With r2SCAN+rVV10, we obtain for Rb2SbCl3F2 (space group P-1) a second-order elastic constant C45 of -0.5 GPa, a second-order elastic constant C46 of -2.3 GPa and a second-order elastic constant C56 of 0.5 GPa.
With GW (G0W0 from r2SCAN), we obtain for AuBS2 (space group C2/c) a computed direct gap E_g^dir of 3.04 eV, a quasiparticle weight at the valence band maximum of 0.78, a Z(CBM) of 0.80, a computed SOC-corrected band gap of 2.57 eV and a computed min. direct gap (incl. SOC) of 2.93 eV.
Calculations on K5InBr6 (space group C2/m) with r2SCAN+rVV10 yield a bromine 4p band centre (filled states only, valence band top at zero) of -1.95 eV.
With r2SCAN+U, we obtain for ZnNiGaO4 (space group C2/c) a per-atom electron population of the occupied Ga(4p) states of 0.7, a gallium 4p band centre (filled states only, valence band top at zero) of -4.68 eV, a per-atom electron population of the occupied O(2p) states of 5.1 and an oxygen 2p band centre (filled states only, valence band top at zero) of -3.49 eV.